Q: What does DFT-HSE06 give for an O atom (bonded to 2 Si at 1.61 to 1.63 Å with an angle of 144°; 3.9 Å from the defect's centre; 1.8 Å into the amorphous SiO2 from the interface) at a Si dangling bond (backed by three Si, a model of the Pb1 centre) with N in place of the Si (charge 0; 1.2 Å into the Si from the interface) in a stack of SiO2/Si(001) stack (remark: one small model of the interface)?
A: The IAO atomic charge of oxygen in the electronic ground state is -0.92 e.